crystal & symmetry & case & functional & avg. NN distance r_NN [Å] & film thickness measured between the outermost atomic centers [Å] & shortest interatomic distance [Å] \\
\hline
Sc3AlN4 & C2/m, #12 & (010)-oriented surface, t_film = 7.8 Å & DFT (PBE) & 2.043 & 6.170 & 1.880 \\